Calculated properties

monoclinic hafnium oxide, Au$_\text{Hf}$, total magnetization (μB): 0 for q = -1, 1 for q = -2 by r2SCAN (remark: the host also self-traps holes; such barriers missed their lab check, and real ones can be far lower) => classical barrier to hole trapping by the defect in charge state -2, from configuration-coordinate curves 0.64 eV, Marcus activation energy for hole capture by the defect in charge state -2 0.46 eV